Computed values

HSE06 predicts that MgBe3S3Se (Pmm2, No. 25) has a volume per atom of 16.8 Å3/atom.